Simulation summary

r2SCAN gives a Zn atom (bonded to 5 O; 3.75 Å from the defect) at an O vacancy (charge +2; the missing O was bonded to 3 In and 1 Zn; nearest metals Zn at 1.7 Å, In at 2.6 Å, In at 2.7 Å, In at 2.8 Å and Zn at 3.2 Å) in a-In-Zn-O (cation ratio In:Zn = 1:3) (remark: not checked against measurements; a learned potential made the glass; includes a lasting rearrangement of the glass; without the cell's charged background, about 0.2 eV higher per unit of positive charge; with the core hole its sign may differ) a Zn 1s binding energy shift without final-state effects, relative to the Zn average in the defect-free film of -0.14 eV and a defect-induced initial-state shift in the Zn 1s binding energy of the same atom of 0.08 eV.
r2SCAN on r2SCAN+rVV10 geometries predicts that a surface Ir atom (bonded to H and 9 Ir; 0.1 Å above the adsorbate-free surface's top heavy atom) beside intact adsorbed GaMe3 on clean Ir(111) (at a coverage of 0.98/nm²) (remark: at best metastable, as a reacted form is lower) has a ground-state QTAIM charge of Ir of 0.00 e and a Bader charge on Ir in the core-hole state, including the charge of the hole of -0.15 e.
RPBE ΔSCF on r2SCAN+rVV10 geometries gives an O atom (bonded to C; one of 4 alike) of intact adsorbed Mo(CO)6 on bare NiAl(110) (coverage 1.08 per nm²) (remark: not checked against measurements; at best metastable, as a reacted form is lower) a shift in oxygen 1s binding energy, referred to the vacuum level by adding the adsorbate-free surface's work function, from that of oxygen bonded to carbon in molybdenum hexacarbonyl vapor of -2.29 eV.
optB88-vdW//rev-vdW-DF2 predicts that AlClI(a) → AlI(a) + Cl(a) on RhAl(110)-Al/Rh (remark: this method puts whole depositions too far uphill; a pose with a barely broken bond is lower) has a reaction energy relative to isolated adsorbed species, without coadsorbate interactions of 0.15 eV.
transition-state theory on optB88-vdW//r2SCAN+rVV10 predicts that RuO4 adsorbed on a full inhibitor layer of ethanol (bound by EtOH → C2H5O* + ½ H2; 6.7 per nm²) on bare TiN(100) (1.78 nm² cell, gas at 10 Pa) (remark: not checked against measurements; its electronic state is in doubt; the adsorbed precursor is ionized, so this holds only at about one per cell; with estimated vibrations) has a log10 of the equilibrium site occupancy (fraction of sites) by the intact molecule at 250 °C, neglecting reactions of -1.6.
RPBE//r2SCAN+rVV10 gives the etch step (*Si)2(*SiI)SiI + HI(g) → (*Si)(*SiI)SiI2 + *SiH (HI breaking the Si-Si back bond) on (2×1)-reconstructed Si(100) surface with each dimer atom capped by a single I (simulation box with 1.18 nm² in-plane area) (remark: not checked against measurements; includes the strain of a crowded layer) a reactant adsorption energy (negative if bound) of 0.03 eV and a relative energy of the product (separated reactants = 0) of 2.35 eV.
LC-ωPBE-D3(BJ)/SMD//B3LYP-D4 gives the oxidative attack of Cl2 on the Si–Si bond of Si(OH)3–SiH3 (a cluster representing silicon) in water (oxidation by a one-step mechanism, 1 mol dm⁻³ etchant, 3 explicit water molecules added) (remark: this method missed its lab check) a Gibbs energy of activation at 25 °C taken as the largest increase from the reactants or any preceding minimum of 97.3 kJ/mol and a log10 of the per-bond transition state theory rate in s⁻¹ at 25 °C in 1 M etchant of -4.3.
PBEsol predicts that Ti-doped m-HfO2 (P21/c), 12.5 cat% Ti (epitaxial constraint: polar phase (111), biaxial strain 0%, orientation of lowest energy for this phase, 1 SQS, Hf28Ti4O64) (remark: not checked against measurements) has a shortest pseudocubic lattice parameter of 5.016 Å, an intermediate pseudocubic lattice parameter of 5.121 Å and a pseudocubic long-axis length of 5.366 Å.